First-principles data

Calculations on Zr4TiZn3 in P4/mmm with r²SCAN yield a zz component of the Ti electric-field-gradient tensor in its principal axis system of 3.08 ×10²¹ V/m², an asymmetry parameter of the electric field gradient at Ti of 0.00, a Ti quadrupolar coupling constant C_Q (absolute value) of 18.4 MHz and a highest Ti NQR frequency of 3.94 MHz.